compound	symmetry	method	result
Ta2WCr	Fm-3m, cubic	r2SCAN	ε″ (interband, 3 eV) 19; ε″ (interband, 5 eV) 15
RbTlGeS3	C2/m, monoclinic	r2SCAN+rVV10 shifted to the HSE06 gap	refractive index nb at 589 nm 2.34; refractive index at 589 nm for light polarized at 23° to a 2.39; 589 nm refractive index for polarization 58° off the c-axis 2.55